- O3S2SeSn3, 2D form: PBEsol (remark: doubtful) ionization energy 6.32 eV
- SeSn3Te2(10-10) slab [No. 164], 11.4 Å thick layer: PBEsol ionization energy 4.35 eV
- N4O3Si3Y2 melilite(100) slab, 11.5 Å thick layer: HSE06@PBE ionization energy 5.36 eV
- CsI3 (cesium triiodide) [No. 62], (001) surface, 15.7 Å thick layer: SCAN ionization energy 6.34 eV